Simulation summary

Q: What does DFT-LDA give for a substitutional bismuth atom (Bi<sub>Si</sub>) in BC8 silicon (3.12% Bi)?
A: The theoretical gap between filled and empty levels is 0.000 eV.

Task: estimate the r2SCAN+SOC result for S substituting for As (site 3 of 6) in In2GaAs3 in Pm (1 in 12).
Answer: theoretical gap between filled and empty levels 0.000 eV

Q: What does evGW0@r2SCAN give for a phosphorus dopant on an oxygen site (P<sub>O</sub>) (site 3 of 3) in dicalcium aluminate (Ca<sub>2</sub>Al<sub>2</sub>O<sub>5</sub>) in Ima2 (1 in 20)?
A: The theoretical gap between filled and empty levels is 2.760 eV.

Q: What does DFT (PBEsol) give for a thallium dopant on a mercury site (Tl<sub>Hg</sub>) (site 1 of 2) in Cd<sub>5</sub>Hg<sub>3</sub>Te<sub>8</sub> in Fmm2 (1 in 6)?
A: The theoretical gap between filled and empty levels is 0.000 eV.

Task: estimate the DD-r2SCANH result for a rubidium dopant on a barium site (Rb<sub>Ba</sub>) in BaLa<sub>2</sub>O<sub>4</sub> in Fd-3m (1 in 4).
Answer: theoretical gap between filled and empty levels 0.000 eV, net spin moment of the cell 1 μB and largest spin moment on one atom 0.117 μB

Task: estimate the r2SCAN+D3(BJ) result for a neutral S-on-Se antisite (site 2 of 4) in Sn4S3Se4Te in Pm (24-atom cell).
Answer: theoretical gap between filled and empty levels 0.017 eV

Task: estimate the r2SCAN meta-GGA result for a neutral vacancy on the germanium sublattice (V<sub>Ge</sub>) (site 5 of 8) in SnGe<sub>8</sub>Si<sub>3</sub> in Pm (24-atom cell) (remark: doubtful: a label or description may not fit the structure that was computed).
Answer: theoretical gap between filled and empty levels 0.000 eV

Q: What does HSE06 hybrid DFT give for a boron dopant on a silicon site (B<sub>Si</sub>) (site 4 of 8) in SnGeSi<sub>4</sub> in Pm (1 in 16)?
A: The theoretical gap between filled and empty levels is 0.000 eV.

Task: estimate the DFT (PBEsol) result for In4Ga4PSb7 in Pm.
Answer: theoretical gap between filled and empty levels 0.000 eV

Q: What does r2SCAN meta-GGA give for a lead dopant on a titanium site (Pb<sub>Ti</sub>) in Ti<sub>6</sub>Al<sub>2</sub>O in Fm-3m (1 in 24)?
A: The theoretical gap between filled and empty levels is 0.000 eV.

Q: What does DFT-LDA give for a vanadium dopant on a tellurium site (site 1 of 3) in monoclinic arsenic telluride (5.56% V) (remark: doubtful: the moment doesn't fit the electron count, so bands are partly filled on this k-mesh)?
A: The theoretical gap between filled and empty levels is 0.000 eV.

Q: What does HSE06 hybrid DFT give for a rhenium atom occupying a selenium lattice site in beta-indium(II) selenide (with 25% rhenium)?
A: The theoretical gap between filled and empty levels is 0.000 eV.

Q: What does HSE06 hybrid DFT give for a silver dopant on a platinum site (Ag<sub>Pt</sub>) in Ti<sub>2</sub>Pt<sub>2</sub>InBi in Fdd2 (1 in 8)?
A: The theoretical gap between filled and empty levels is 0.661 eV, the net spin moment of the cell is 1 μB and the largest spin moment on one atom is 0.911 μB.

Q: What does vdW-DF-cx give for Cd<sub>5</sub>HgS<sub>3</sub>Se<sub>3</sub> in P3m1?
A: The theoretical gap between filled and empty levels is 0.099 eV.

Q: What does r2SCAN+rVV10 give for Fe substituting for Sn in CdSnPSb in I212121 (1 in 8)?
A: The theoretical gap between filled and empty levels is 0.000 eV.

Q: What does HSE06+D3(BJ) give for a vanadium dopant on a molybdenum site in 2H-molybdenum diselenide (12.5% V)?
A: The theoretical gap between filled and empty levels is 0.000 eV.

Q: What does HSE06 hybrid DFT give for a neutral vacancy on the tellurium sublattice (V<sub>Te</sub>) (site 5 of 5) in Pb<sub>4</sub>Sn<sub>3</sub>Se<sub>2</sub>Te<sub>5</sub> in Cm (42-atom cell)?
A: The theoretical gap between filled and empty levels is 0.172 eV.

Task: estimate the PBEsol+U+D4 result for the neutral hydrogen interstitial (H<sub>i</sub>) in tricalcium uranate (Ca<sub>3</sub>UO<sub>6</sub>) in R-3 (40-atom cell).
Answer: theoretical gap between filled and empty levels 3.286 eV

Task: estimate the HSE06 hybrid DFT result for Sb substituting for Cd (site 5 of 5) in Cd5Zn5S8Te2 in P1 (1 in 10).
Answer: theoretical gap between filled and empty levels 0.954 eV, net spin moment of the cell 1 μB and largest spin moment on one atom 0.316 μB

Q: What does r2SCAN meta-GGA give for a sulfur dopant on an oxygen site (S<sub>O</sub>) in K<sub>2</sub>H<sub>2</sub>MnOF<sub>5</sub> in P2<sub>1</sub>/m (1 in 4) (remark: not the ground state)?
A: The theoretical gap between filled and empty levels is 0.779 eV.

Q: What does LDA+U give for GaAl<sub>5</sub>As<sub>2</sub>Sb<sub>4</sub> in P3m1?
A: The theoretical gap between filled and empty levels is 0.141 eV.

Q: What does r2SCAN meta-GGA give for a zinc dopant on an aluminum site (Zn<sub>Al</sub>) (site 1 of 2) in Ga<sub>4</sub>Al<sub>2</sub>N<sub>3</sub>P<sub>3</sub> in P2 (1 in 8)?
A: The theoretical gap between filled and empty levels is 0.000 eV.

Task: estimate the HSE06 hybrid DFT result for a silicon dopant on an antimony site (Si<sub>Sb</sub>) in InSbTe<sub>2</sub> in P4/mmm (1 in 8).
Answer: theoretical gap between filled and empty levels 0.000 eV

Q: What does HSE06 hybrid DFT give for In<sub>6</sub>PAs<sub>2</sub>Sb<sub>3</sub> in Cm?
A: The theoretical gap between filled and empty levels is 0.028 eV.